First-principles data

Formula, Case, Method, Remark, "Isotropic 17O hyperfine splitting constant of the atom bearing the most spin density, in the +2 charge state [MHz]"
V_Ga–H complex near the a-Al2O3/a-InGaZnO4 interface, 2.2 Å into the a-InGaZnO4 from interface 1, HSE06, one site in one model; the passivant doesn't stay bonded at the defect; its depth differs with its charge; this method missed its lab check, -40.6